Crystal & Space group & Method & Result \\
\hline
As$_8$Pt$_9$ & Fm-3m & r2SCAN+rVV10 & shear modulus G 38 GPa; Young's modulus (Y) 104 GPa \\
Al$_8$Cd$_7$Cu$_8$PdS$_{24}$ & P1 & r2SCANh & calculated density 4.07 g/cm^3; ΔE vs. competing phases 57 meV per atom \\